First-principles data

Task: estimate the HSE06 result for Na3Tl2Br5 in C2/m.
Answer: hole mass (harmonic mean over directions) 0.961 m_e

Q: What does optB86b-vdW give for Ag2NaTa3O9 in P-3m1?
A: The hole mass (harmonic mean over directions) is 1.767 m_e.

Task: estimate the r2SCAN result for Ba4FeCoO6 in C2/m (remark: doubtful).
Answer: hole mass (harmonic mean over directions) 0.691 m_e

Q: What does WC give for CdSnO3 in Cmcm?
A: The hole mass (harmonic mean over directions) is 2.700 m_e.

Task: estimate the r2SCAN result for SrAu2O2 in I4_1/amd.
Answer: hole mass (harmonic mean over directions) 0.360 m_e

Task: estimate the HLE16 result for LiAg2BiCl6 in R3 (remark: doubtful).
Answer: hole mass (harmonic mean over directions) 2.461 m_e

Q: What does r2SCAN give for Sr2MgS3 in P-3m1?
A: The hole mass (harmonic mean over directions) is 0.557 m_e.

Task: estimate the MS-PBEl result for RbHgBiBr3Cl3 in P1 (remark: doubtful).
Answer: hole mass (harmonic mean over directions) 6.546 m_e

Q: What does TASK give for Ca4MgZnP2As2 in Cm?
A: The hole mass (harmonic mean over directions) is 0.583 m_e.

Q: What does r2SCAN+D4 give for LiLa2CuO2S2 in P-4m2?
A: The hole mass (harmonic mean over directions) is 0.851 m_e.

Task: estimate the LDA result for Na2AgNbO4 in I-42m.
Answer: hole mass (harmonic mean over directions) 2.117 m_e

Task: estimate the HISS result for CaBi2ZrO6 in R-3 (remark: doubtful).
Answer: hole mass (harmonic mean over directions) 1.514 m_e